When orthorhombic ordered Ba<sub>0.5</sub>Ca<sub>0.5</sub>Ag<sub>2</sub>GeS<sub>4</sub> (space group P222) is calculated with PET-OMAD-S (machine-learned potential) (remark: without LO-TO splitting), the top optical phonon is 385 cm⁻¹.
When tetragonal Zr<sub>4</sub>RhCo<sub>3</sub> (space group P4/mmm) is calculated with MACE-MPA-0 (machine-learned potential) (remark: without LO-TO splitting), the top optical phonon is 196 cm⁻¹.
We ran SevenNet-0+D3(BJ) (machine-learned potential) on monoclinic C<sub>4</sub>H<sub>10</sub>F<sub>4</sub>GeS<sub>2</sub> (space group P2<sub>1</sub>/c) (at 3 GPa) (remark: without LO-TO splitting) and found that its top optical phonon is 3139 cm⁻¹.
When monoclinic Pd<sub>6</sub>Au<sub>5</sub>In (space group P2/m) is calculated with MACE-MPA-0 (machine-learned potential) (remark: without LO-TO splitting), the top optical phonon is 166 cm⁻¹.
When Lu5CuSe6S2 (space group R3m) is calculated with PET-MAD-S 1.6 (machine-learned potential) (remark: without LO-TO splitting), the top optical phonon is 324 cm⁻¹.
When monoclinic HgMoO<sub>4</sub> (space group P2/c) is calculated with PBEsol (remark: without LO-TO splitting), the top optical phonon is 831 cm⁻¹.
When tetragonal CoNi<sub>3</sub> (space group I4/mmm) is calculated with SevenNet-l3i5 (machine-learned potential) (remark: without LO-TO splitting), the top optical phonon is 319 cm⁻¹.
We ran PBEsol on tetragonal Hf<sub>2</sub>ZrNi<sub>4</sub>Sb<sub>4</sub> (space group I-42m) (remark: without LO-TO splitting) and found that its top optical phonon is 253 cm⁻¹.
When Ir2NiCuAl6 (space group Amm2) is calculated with PET-OMat-S (machine-learned potential) (remark: without LO-TO splitting), the top optical phonon is 396 cm⁻¹.
When CrHf2Pd (space group Fm-3m) is calculated with PBEsol (remark: without LO-TO splitting), the top optical phonon is 200 cm⁻¹.
We ran PET-MAD-S 1.6 (machine-learned potential) on tetragonal Au<sub>3</sub>CuS<sub>2</sub> (space group I4<sub>1</sub>/amd) (remark: without LO-TO splitting) and found that its top optical phonon is 377 cm⁻¹.
When tetragonal ordered Mo<sub>0.5</sub>W<sub>0.5</sub>O<sub>3</sub> (space group P4mm) (-1% biaxial strain in the (001) plane) is calculated with PET-MAD-S 1.6 (machine-learned potential) (remark: without LO-TO splitting), the top optical phonon is 1026 cm⁻¹.
When MnRh5Ag2 (space group I4/mmm) is calculated with PBEsol (remark: not the ground state; without LO-TO splitting), the top optical phonon is 257 cm⁻¹.
We ran MACE-MPA-0 (machine-learned potential) on rhombohedral ScAlO<sub>3</sub> (space group R-3) (remark: without LO-TO splitting) and found that its top optical phonon is 707 cm⁻¹.
We ran HSE06 on tetragonal ZnIn<sub>2</sub>Se<sub>4</sub> (space group P-42m) (remark: without LO-TO splitting) and found that its top optical phonon is 216 cm⁻¹.
We ran PET-OMAD-S (machine-learned potential) on tetragonal KLiMoO<sub>4</sub> (space group I-4) (remark: without LO-TO splitting) and found that its top optical phonon is 896 cm⁻¹.